DFT results

Q: What does HSE06 with spin-orbit coupling where it matters, at 300 K give for tetragonal Si16BC14N (P-42m)?
A: The density-of-states mass of the holes in HSE06 is 2.80 mₑ.

Q: What does HSE06 with spin-orbit coupling where it matters, at 300 K give for orthorhombic FeGa3N4 (Pmm2) (carriers: holes) (remark: without spin-orbit coupling)?
A: The density-of-states mass of the holes in HSE06 is 8.56 mₑ.